Relaxed structures from a DFT study of a free-standing (010) film of 4 cation layers cut from polar orthorhombic (Pca21) HfO2; polar axis c, with 2 H2O taken up on each face per 26 Å² cell

They can include metastable forms, forms that only their symmetry keeps from distorting, and reference structures, such as a clean host or a free molecule. Many lattices were held, and may come from another functional. Learned potentials proposed many of the starting structures, and made any amorphous part.

A film (8 H, 8 Hf and 20 O atoms), relaxed in r2SCAN+rVV10:
36
Lattice="5.0381 0 0 0 5.2247 0 0 0 25.6" pbc="T T F"
H 3.237 3.71 7.007
H 0.719 4.154 7.007
O 4.031 3.254 7.341
O 1.513 4.61 7.341
H 4.094 0.441 7.389
H 1.576 2.196 7.388
O 4.27 0.64 8.313
O 1.751 1.999 8.312
Hf 1.185 0.154 9.159
Hf 3.704 2.485 9.158
O 5.013 3.856 10.083
O 2.494 4.008 10.083
O 2.472 1.287 10.523
O 4.991 1.353 10.523
Hf 1.244 2.79 11.458
Hf 3.763 5.074 11.458
O 3.123 3.284 12.399
O 0.604 4.58 12.399
O 3.123 0.672 13.2
O 0.604 1.967 13.2
Hf 1.244 0.178 14.141
Hf 3.763 2.462 14.141
O 2.472 3.899 15.076
O 4.991 3.965 15.076
O 5.013 1.244 15.516
O 2.494 1.396 15.516
Hf 1.185 2.767 16.441
Hf 3.704 5.098 16.441
O 4.27 3.253 17.287
O 1.751 4.612 17.287
H 4.093 3.053 18.21
H 1.574 4.811 18.21
O 4.031 0.642 18.258
O 1.512 1.998 18.258
H 3.237 1.097 18.593
H 0.718 1.543 18.593

A film (8 H, 8 Hf and 20 O atoms), relaxed in r2SCAN+rVV10:
36
Lattice="5.0381 0 0 0 5.2247 0 0 0 25.5" pbc="T T F"
H 2.591 3.632 6.999
H 0.072 4.192 6.999
H 3.251 0.47 7.235
H 0.731 2.128 7.235
O 3.46 3.263 7.242
O 0.941 4.561 7.242
O 3.118 0.64 8.172
O 0.598 1.959 8.172
Hf 1.2 0.131 9.048
Hf 3.719 2.468 9.048
O 4.984 3.868 9.989
O 2.465 3.955 9.989
O 2.455 1.34 10.412
O 4.975 1.259 10.412
Hf 1.208 2.769 11.361
Hf 3.727 5.055 11.361
O 3.074 3.273 12.315
O 0.555 4.551 12.316
O 3.075 0.659 13.097
O 0.556 1.94 13.097
Hf 1.205 0.157 14.048
Hf 3.724 2.443 14.048
O 2.434 3.88 14.985
O 4.954 3.943 14.985
O 4.974 1.223 15.422
O 2.455 1.376 15.422
Hf 1.147 2.746 16.349
Hf 3.666 5.077 16.349
O 4.233 3.232 17.196
O 1.714 4.591 17.195
H 4.057 3.035 18.12
H 1.538 4.789 18.119
O 3.994 0.621 18.166
O 1.475 1.977 18.166
H 3.201 1.077 18.501
H 0.682 1.521 18.501

A film (8 H, 8 Hf and 20 O atoms), relaxed in r2SCAN+rVV10:
36
Lattice="5.0381 0 0 0 5.2247 0 0 0 25.4" pbc="T T F"
H 2.608 3.637 6.993
H 0.089 4.197 6.993
H 3.27 0.477 7.225
H 0.751 2.131 7.225
O 3.478 3.269 7.236
O 0.959 4.565 7.236
O 3.137 0.646 8.162
O 0.618 1.963 8.162
Hf 1.223 0.136 9.041
Hf 3.742 2.473 9.041
O 5.008 3.87 9.984
O 2.489 3.964 9.984
O 2.478 1.349 10.402
O 4.997 1.26 10.402
Hf 1.229 2.773 11.355
Hf 3.748 5.061 11.355
O 3.081 3.288 12.321
O 0.562 4.546 12.321
O 3.081 0.676 13.079
O 0.562 1.934 13.078
Hf 1.229 0.161 14.044
Hf 3.748 2.449 14.044
O 4.998 3.873 14.998
O 2.479 3.962 14.998
O 5.008 1.258 15.415
O 2.489 1.351 15.416
Hf 1.223 2.749 16.359
Hf 3.742 5.086 16.359
O 3.137 3.259 17.238
O 0.618 4.575 17.237
O 3.478 0.657 18.164
O 0.959 1.952 18.164
H 3.269 3.092 18.176
H 0.753 4.749 18.173
H 2.609 1.026 18.407
H 0.088 1.585 18.407
